Within PBEsol+D3(BJ), GaAlAsSb (Pm, #6) (remark: doubtful: it includes the strain energy of another functional's geometry) is found to have a mixing enthalpy with respect to P3m1 Ga<sub>2</sub>AsSb and P3m1 Al<sub>2</sub>AsSb of 4.534 meV/atom.